First-principles data

Compound & Space group & Case & Functional & Remark & Result \\
\hline
polar o-phase (Pca21) Hf0.5Zr0.5O2 (101) film with 8 layers of metal ions and vacuum on both sides & - & polar axis c, Hf and Zr in alternate planes, in-plane lattice relaxed, with areas as cut, with 1 × (OH⁻ added on the positive face and H⁺ added on the negative face) per 37 Å² cell & LDA on r2SCAN+rVV10 geometries & not checked against measurements; sensitive to the arrangement of H & vacuum level of the positively polarized surface relative to the negatively polarized surface -0.10 eV \\
non-crystalline In–Ga–Zn oxide with [In]:[Ga]:[Zn] = 2:2:1 & - & O atom (bonded to 1 In and 2 Ga at 1.84 to 2.18 Å), pristine, quenched model 8 & HSE06 on r2SCAN geometries & such values missed their lab check; a learned potential made the glass & ¹⁷O NMR quadrupolar coupling parameter C_Q 5.56 MHz \\
fluorite CeO2 & - & Sb incorporated on the Ce sublattice, chemical potentials referenced to the elemental phases & rev-vdW-DF2 with HSE06 band edges & not checked against measurements & defect formation energy with E_F halfway between the VBM and CBM 7.32 eV; defect charge state q (E_F at midgap) 1 e \\
Si(100)-p(2×2) (clean, buckled dimers) & - & band of the Mo-O stretch of O bonded to Mo (one mode per cell) at the reacting site after the step MoO2Cl2 → MoO2Cl* + Cl*, supercell cross-section 1.2 nm² & DFT (PBEsol) & the product may have lower forms & harmonic vibrational frequency 1007 cm⁻¹ \\
amorphous Si3N4 with 4.3 NH2 and 4.3 NH per nm² & - & reaction N-[C3H7Cl2Si]* + MoO2Cl2 → N-MoOCl2(O[C3H7Cl2Si])* at a full inhibitor layer of trichloro(propyl)silane (bound by Si(nPr)Cl3 + H* → SiC3H7Cl2* + HCl; 2.6 per nm²), 1.16 nm² cell, gas at 10 Pa & transition-state theory on r2SCAN+rVV10 & not checked against measurements; its edge-sharing tetrahedra may be unusually reactive; one patch of a glass that a learned potential made; the slab has a lower form; the top may be a constrained point on the way into the layer; with estimated vibrations & log10 of the forward prefactor in s⁻¹ at 400 °C, with the adsorbed state as the initial state 12.4; log10 k_fwd (k_fwd in s⁻¹, adsorbed reactant) at 400 °C -4.8 \\
yttrium-doped wurtzite Al0.67Sc0.33N (8.33% of cation sites) & - & (0001) film, -3% epitaxial strain, one Al28Sc16Y4N48 SQS supercell & r2SCAN+rVV10 & - & effective coordination of Al atoms 4.0; average bond distance of Al to its bonded neighbors 1.895 Å; effective coordination of Sc atoms 4.0; average bond distance of Sc to its bonded neighbors 2.064 Å; effective coordination of Y atoms 4.0; average bond distance of Y to its bonded neighbors 2.191 Å \\
InGaZnO4 & P2/m & Ga vacancy, ordered cations, ground-state configuration in each charge state & DD-r2SCAN & a doubtful state; not checked against measurements & charge-state transition level (0/3-) referenced to the VBM 2.15 eV; pressure derivative of the (0/-3) level position above the valence-band maximum 0 meV/GPa; d(E_C − E_T)/dp, 0/-3 level 23 meV/GPa \\
strained SiO2 etching by OH⁻(aq) (ring cluster Si(OH)2O(SiH2O), Si-O bond broken at Si(OH)2-O) & - & plus 3 explicit H2O, etchant conc. 1 M, proceeding associatively & LC-ωPBE-D3(BJ)/SMD//B3LYP-D4 & this method missed its lab check & free energy of activation ΔG_act (25 °C, max. rise from reactants or any prior minimum) 40.3 kJ/mol; log10 k (Eyring, per bond, k in s⁻¹, 25 °C, 1 M etchant) 5.7 \\